Simulation summary

| Formula | Space group | Case | Theory | Remark | Result |
|---|---|---|---|---|---|
| PdLiCsF₆ | P312, no. 149 | - | SevenNet-0 (machine-learned potential) | - | formation energy from the elements -2.1 eV per atom |
| MoV₂TaO₆ | R3, no. 146 | pressurized to 2.5 GPa | r2SCAN+rVV10 | doubtful | highest spin moment of any atom 2.053 μ_B |
| KLiCu2Br4 | I222 | - | vdW-DF3-opt2 | - | conduction-band effective mass 0.51 mₑ |
| PdTiZr | P4/nmm, no. 129 | +0.8% equibiaxial strain in (001) | rev-vdW-DF2 | - | mean atomic volume 18 Å^3/atom |